Calculated properties

[optB88-vdW on rev-vdW-DF2 geometries] unmodified RuAl (110) surface, ordered monolayer of the phosphonic acid C8H19O3P (R-PO(OH)2 → RPO3H* + ½ H2, R = octyl) (remark: not checked against measurements; r2SCAN+rVV10's magnetism here may be an artefact; a small difference, which magnifies errors): reaction energy per added molecule (on going from 3.19 to 3.99 per nm², negative if favourable) = -2.8 eV
[rev-vdW-DF2] bare β-Ga2O3(010), ordered monolayer of the sulfonic acid C10H5F17O3S (R-SO3H → RSO3* + H*, R = 1H,1H,2H,2H-perfluorodecyl, H* on a surface anion) (remark: not checked against measurements; the uncoated surface has a lower, rebuilt form; a small difference, which magnifies errors): reaction energy per added molecule (on going from 1.46 to 2.91 per nm², negative if favourable) = -2.9 eV